- Mn4NiPd3 in I4/mmm: GGA-PBEsol (remark: not the ground state) magnetic moment per atom 2.16 μB per atom
- SrAg2Zn in R-3m, (11-20)-oriented surface, thickness t = 6.8 Å: HSE electronic DOS in a window of about ±0.2 eV centered on the Fermi energy 0.408 states/eV per atom
- Pt2Pd2Sn, film with its surfaces parallel to the (100) planes, approximately 9 Å in thickness, {100}-oriented in the parent tetragonal frame, cobalt in place of the outermost palladium: PBEsol+DMFT highest long-lived on-site d-electron moment in the paramagnetic (PM) phase 1.882 μB, largest instantaneous d-shell magnetic moment 1.981 μB
- Hf4Cu4Sn2Si2AsP3 in Fmm2: r²SCAN density 9.127 g/cm³, mean nearest-neighbour (NN) spacing 2.561 Å, a-axis lattice constant 7.394 Å, unit cell dimension b 7.394 Å, c-axis lattice parameter 19.03 Å, mean As–neighbor distance (8 nearest neighbors) 2.636 Å
- In2Ga3Al2Sb7 in Imm2, neutral Al_{i} defect, 28 atoms per supercell, pure elements as reference: r2SCAN+D3(BJ)-ATM (remark: doubtful) defect formation enthalpy ΔHf 2.41 eV
- BaCrO4 in Cmcm, (100)-oriented surface, thickness t = 7.7 Å: r2SCAN+rVV10 E_vac − E_CBM 4.26 eV
- SrPt2GaAl in I-4m2, Au_{Pt} defect, sublattice concentration 1/10: r²SCAN electronic DOS in a window of about ±0.4 eV centered on the Fermi energy 0.438 states/eV per atom
- tetragonal Cr2B, C_{B} defect, sublattice concentration 1/8: HSE electronic DOS in a window of about ±0.4 eV centered on the Fermi energy 0.463 states/eV per atom
- Mg2CdZnO4 in Cm: r²SCAN cell volume per atom 12.9 Å³/atom
- MgZr4Zn in P4/mmm, (110)-oriented surface, thickness t = 4.4 Å: GGA-PBEsol electronic DOS in a window of about ±0.2 eV centered on the Fermi energy 1.373 states/eV per atom
- MgZnSnO4 in Imma: r²SCAN calculated electronic band gap 2.15 eV
- MnPd2O6 in P-31m: TASK magnetic moment per atom 0.33 μB per atom
- MgSc2Zn in P4/mmm, (110)-oriented surface, thickness t = 7.0 Å: r²SCAN work function Φ 3.69 eV
- PtSe in R-3m: SG4 calculated electronic band gap 0.00 eV
- NbAlC in P4/nmm, neutral Nb vacancy, 48-atom cell, from the pure elements: HSE (remark: doubtful: it includes the strain energy of another functional's geometry) defect formation enthalpy ΔHf 3.76 eV
- W3MoCr2 in P4/mmm: vdW-DF2 electronic DOS in a window of about ±0.2 eV centered on the Fermi energy 0.555 states/eV per atom
- NbW2MoSe8 in Cm, neutral Se vacancy (site 7 of 8), 24-atom cell, from the pure elements: r2SCAN+SOC (remark: doubtful: it includes the strain energy of another functional's geometry) defect formation enthalpy ΔHf 2.44 eV
- K4BeAs2 in R-3m, neutral v_{Be} defect, 49-atom supercell: DD-RSH-CAM calculated ε(lowest unoccupied) − ε(highest occupied) 1.599 eV
- Y3AuZn2Al3 in P-62m: BEEF-vdW electronic DOS in a window of about ±0.4 eV centered on the Fermi energy 0.524 states/eV per atom
- Ir2PtGe4 in C2/m, (001)-oriented surface, thickness t = 16.9 Å: GGA-PBEsol calculated electronic band gap 0.00 eV
- FeAl6Si2 in P-62m, Ge_{Si} defect, sublattice concentration 1/6: GGA-PBEsol electronic DOS in a window of about ±0.4 eV centered on the Fermi energy 0.365 states/eV per atom
- Ru4CoAl5 in P4/mmm: PET-OMat-S (machine-learned potential) formation energy from the elements -0.62 eV per atom
- ZnO in F-43m, Ru substituting for Zn, 1 in 16: GGA-PBEsol (remark: doubtful: the moment doesn't fit the electron count, so bands are partly filled on this k-mesh) calculated largest eigenvalue gap in the neighborhood of the Fermi level 0.457 eV, calculated ε(lowest unoccupied) − ε(highest occupied) 0.000 eV; vs experiment: undoped ZnO (zinc blende, F-43m): band gap = 3.27 eV
- W2Ru5Co in Amm2, neutral O_{i} defect, 32-atom supercell: r²SCAN electronic DOS in a window of about ±0.4 eV centered on the Fermi energy 0.800 states/eV per atom